{"compound": "trigonal Hf2W7", "space_group": "No. 164", "system": "(0001)-plane biaxial strain: -2%", "method": "MVS", "electronic density of states near the Fermi level (within about 0.2 eV) [states/eV per atom]": 0.723}
{"compound": "α′-Ag3In", "method": "vdW-DF-cx", "electronic density of states near the Fermi level (within about 0.2 eV) [states/eV per atom]": 0.299, "average band velocity magnitude at EF [10⁵ m/s]": 12.41}
{"compound": "monoclinic Ni3Cu7", "space_group": "No. 8", "method": "BEEF-vdW", "electronic density of states near the Fermi level (within about 0.2 eV) [states/eV per atom]": 0.568}
{"compound": "tetragonal TiMoN", "space_group": "No. 109", "system": "uniaxially strained by +2% along [110]", "method": "WC", "electronic density of states near the Fermi level (within about 0.2 eV) [states/eV per atom]": 0.731}
{"compound": "D019 Ni3In", "method": "DFT-PBEsol", "electronic density of states near the Fermi level (within about 0.2 eV) [states/eV per atom]": 1.108, "degree of spin polarisation around EF [%]": -39.37, "maximum local spin moment [μB]": 0.180}
{"compound": "TiZrTaSe6", "space_group": "P3m1", "system": "-1.5% biaxial strain in the (0001) plane", "method": "SCAN", "electronic density of states near the Fermi level (within about 0.2 eV) [states/eV per atom]": 0.360}
{"compound": "tetragonal Ru2RhAl", "space_group": "No. 123", "method": "DFT (LDA)", "electronic density of states near the Fermi level (within about 0.2 eV) [states/eV per atom]": 1.224, "average band velocity magnitude at EF [10⁵ m/s]": 3.025, "Voigt–Reuss–Hill shear modulus [GPa]": 86.06, "E_VRH [GPa]": 233.4, "elastic constant C11 [GPa]": 471.3, "elastic constant C12 [GPa]": 103.9}
{"compound": "Ni2Al3", "space_group": "I4/mmm", "method": "DFT (LDA)", "electronic density of states near the Fermi level (within about 0.2 eV) [states/eV per atom]": 0.262}
{"compound": "hexagonal BaGe2", "space_group": "No. 191", "method": "DFT-PBEsol", "electronic density of states near the Fermi level (within about 0.2 eV) [states/eV per atom]": 0.477, "average band velocity magnitude at EF [10⁵ m/s]": 5.425, "Voigt–Reuss–Hill shear modulus [GPa]": 14.26, "E_VRH [GPa]": 38.55, "energy relative to the I41/amd phase [meV per atom]": 34.39, "VRH Poisson's ratio": 0.352}
{"compound": "orthorhombic AuZn2", "space_group": "No. 71", "system": "lattice parameters set to AuAg2 values", "method": "DFT-r2SCAN", "electronic density of states near the Fermi level (within about 0.2 eV) [states/eV per atom]": 0.278}
{"compound": "D022 NbNi3", "system": "uniaxially strained by -2% along [001]", "method": "DFT-PBEsol", "electronic density of states near the Fermi level (within about 0.2 eV) [states/eV per atom]": 0.423, "average band velocity magnitude at EF [10⁵ m/s]": 4.026, "E(ε) − E(0) [meV per atom]": 3.376, "stress along the uniaxial loading direction (positive for tension) [GPa]": -4.263}
{"compound": "tetragonal MgSc2ZrO", "space_group": "No. 123", "method": "TPSS", "electronic density of states near the Fermi level (within about 0.2 eV) [states/eV per atom]": 0.620}
{"compound": "W2N", "space_group": "P-31m", "system": "on the lattice of Cr2N", "measured": "W2N (fcc, Fm-3m): Young's modulus 295 GPa (film, 298 K, nanoindentation)", "method": "DFT-PBEsol", "electronic density of states near the Fermi level (within about 0.2 eV) [states/eV per atom]": 0.391, "Voigt–Reuss–Hill shear modulus [GPa]": 292.4, "E_VRH [GPa]": 799.4, "elastic constant C11 [GPa]": 1348, "elastic constant C12 [GPa]": 701.1, "elastic constant C13 [GPa]": 925.2}
{"compound": "V2TiZr2N5", "space_group": "R3m", "method": "vdW-DF-cx", "electronic density of states near the Fermi level (within about 0.2 eV) [states/eV per atom]": 0.511}
{"compound": "Co3Ru7", "space_group": "C2/m", "method": "WC", "electronic density of states near the Fermi level (within about 0.2 eV) [states/eV per atom]": 1.096}
{"compound": "tetragonal PtNiSi", "space_group": "No. 129", "method": "rMS-RPBEl", "electronic density of states near the Fermi level (within about 0.2 eV) [states/eV per atom]": 0.112}